Task: estimate the r2SCAN result for CaPd4Ag (space group F-43m).
Answer: nearest neighbours (Pd–Pd) 2.65 Å, nearest neighbours (Ca–Pd) 3.11 Å and nearest neighbours (Pd–Ag) 3.11 Å

Q: What does HSE06 give for Tl3ReClF6 (space group P4/mbm)?
A: The computed least direct gap is 3.56 eV.